{"formula": "CuFeSb", "sg": "#166", "case": "Co at the Fe position, 1 in 8", "xc": "PBEsol+DMFT", "largest lasting moment of a d shell in the paramagnet [μB]": 1.077, "largest instantaneous moment of a d shell [μB]": 2.004}
{"formula": "Ti6O", "sg": "Cmmm", "case": "(010) surface, 8.1 Å film", "xc": "PBEsol+DMFT", "largest lasting moment of a d shell in the paramagnet [μB]": 0.432, "largest instantaneous moment of a d shell [μB]": 1.734, "mass enhancement of the quasiparticles": 1.366}
{"formula": "RhPt4", "case": "(110)-oriented film, about 9 Å thick ({210} on the underlying cubic axes), with Ni for the outermost Pt", "xc": "PBEsol+DMFT", "largest lasting moment of a d shell in the paramagnet [μB]": 0.584, "largest instantaneous moment of a d shell [μB]": 1.293, "mass enhancement of the quasiparticles": 1.498}
{"formula": "NiSiP2", "sg": "#115", "case": "neutral P-on-Ni antisite, 32-atom cell", "xc": "PBEsol+DMFT", "largest lasting moment of a d shell in the paramagnet [μB]": 0.089, "largest instantaneous moment of a d shell [μB]": 1.009}